Calculated properties

We ran r2SCAN+rVV10 with HSE06 band edges on brownmillerite-type Ca2Al2O5(010) covered by TiO2(101) (I4_1/amd) and found that its band offset VBM(TiO2) − VBM(Ca2Al2O5) is -0.858 eV and its band offset CBM(TiO2) − CBM(Ca2Al2O5) is -2.55 eV.